conversion of singlet octahedral [SnF2(OH)3(H2O)]⁻ to singlet trigonal bipyramidal [SnF2(OH)3]⁻ in aqueous solution, reaction balanced with liquid water
functional: PBE0-D3(BJ)/SMD//B3LYP-D4 with no outer waters
remark: not checked against measurements
change in standard Gibbs free energy at 25 °C: -3.9 kJ mol⁻¹

the aqueous conversion of [MoO2(C6H5O2)(OH)(H2O)] (distorted octahedral, singlet, ligand bound by 1 phenolic O and 1 phenolic OH, protonated at coordinated phenolic O) to [MoO2(C6H5O2)(OH)] (trigonal bipyramidal, singlet, ligand bound by 1 phenolic O and 1 phenolic OH, protonated at coordinated phenolic O), balanced by liquid water; ligand, in any protonation state: catecholate
functional: ωB97M-V/SMD//B3LYP-D4 with no outer waters
remark: not checked against measurements
change in standard Gibbs free energy at 25 °C: 3.9 kJ mol⁻¹

aqueous conversion of [Sn(H3SiO4)(H2O)4]⁺ (roughly square pyramidal, singlet, ligand bound by 1 O, protonated at O ×3) to [Sn(H3SiO4)(H2O)2]⁺ (trigonal pyramidal, singlet, ligand bound by 1 O, protonated at O ×3), balanced by liquid water; ligand, in any protonation state: silicate
functional: ωB97M-V/SMD//B3LYP-D4 with no outer waters
remark: not checked against measurements
change in standard Gibbs free energy at 25 °C: -10.0 kJ mol⁻¹

aqueous conversion of [HfCl4(H2O)2] (octahedral, singlet) to [HfCl4(H2O)4] (dodecahedral, singlet), reaction balanced with liquid water
functional: r2SCAN-D4/SMD//B3LYP-D4 with no outer waters
remark: not checked against measurements
change in standard Gibbs free energy at 25 °C: 34.6 kJ mol⁻¹